Crystal & Symmetry & Case & Method & Total magnetic moment per atom [Bohr magnetons per atom] \\
\hline
MnFePtNi & Pmmm & +3% uniaxial strain along [100], other dimensions held & DFT-LDA & 1.72 \\